Calculated properties

crystal, space group, theory, remark, result
tetragonal LiAgSc2Se4, I-4, BEEF-vdW, -, hole effective mass (harmonic mean over directions) 1.961 mₑ
rhombohedral Ge5S2Se2Te, R3m, r²SCAN+SOC, doubtful: the gap is so narrow that the bands may be inverted, hole effective mass (harmonic mean over directions) 0.312 mₑ
monoclinic Cd3ZnTe2Se2, C2, rMS-RPBEl, -, hole effective mass (harmonic mean over directions) 0.199 mₑ; mixing energy relative to Cd3ZnTe4 and Cd3ZnSe4 in the I-42m structure 8.699 meV atom⁻¹
triclinic KCl2, P-1, PBEsol, doubtful, hole effective mass (harmonic mean over directions) 1.232 mₑ